First-principles data

## α-cristobalite SiO2(101) surface with 4.9 single silanol groups per nm², band of the antisymmetric C-H stretch of CH3 bonded to O (6 modes per cell) at the reacting site after the step O-H* + Si(nPr)(OMe)3 → O-Si(OMe)3* + C3H8, in-plane cell area of 1.6 nm²
rev-vdW-DF2 results
remark: such values missed their lab check in r2SCAN+rVV10; the product may have lower forms
harmonic wavenumber (intensity-weighted mean): 3022 cm-1